Calculated properties

GGA-PBE run on PbSnSTe [Pmmn], (100) surface, 6.5 Å film finished: surface energy γ = 0.42 J/m^2
LDA (VWN) run on InP, (110) surface plane, d_slab = 12.6 Å (remark: doubtful: it includes the strain energy of another functional's geometry) finished: surface energy γ = 0.76 J/m^2; vs experiment: surface energy = 0.86 J/m² (single crystal, (110) face, indentation bend fracture)
GGA-PBE run on cubic AuScGe [F-43m], (110) surface plane, d_slab = 4.4 Å finished: surface energy γ = 1.20 J/m^2
SevenNet-0 (machine-learned potential) run on CoAgSb2 [P-3m1], (10-10) surface, 3.5 Å film finished: surface energy γ = 0.63 J/m^2